DFT-r2SCAN predicts that the Fe5O7(201) surface in C2/m (terminated by O over FeO) has an E_vac − EF of 6.15 eV.
DFT-r2SCAN gives the SmPt4In(111) surface in F-43m (terminated by a half layer of In over 3 Pt) an E_vac − EF of 4.53 eV.
DFT-r2SCAN gives the cerium nitride(111) surface in Fm-3m (terminated by Ce over N) an E_vac − EF of 3.46 eV.
DFT-r2SCAN gives the TiNb3N4(211) surface in Pm-3m (terminated by a half layer of Nb2N2 over TiNbN2) an E_vac − EF of 3.89 eV.